{"compound": "layered hexagonal (held flat) Al0.83Sc0.17N with Ga on 33.3% of the cation sites", "system": "stress-free, one quasi-random Al24Ga16Sc8N48 cell", "method": "LDA", "a-axis lattice parameter [Å]": 3.349, "c-axis lattice constant [Å]": 4.317}